- orthorhombic TiTaAl4 (space group Amm2), (010) facet, 3.9 Å thick: optB88-vdW (remark: doubtful: it includes the strain energy of another functional's geometry) surface energy γ 1.84 J/m^2